First-principles data

According to r²SCAN+rVV10, the reaction Si-H* + HfI4 → Si-I* + HfHI3 on H/Si(100)-(2×1) at one H per dimer atom (1.18 nm² cell) has a bond distance of the new Si-I bond in the final state of 2.48 Å.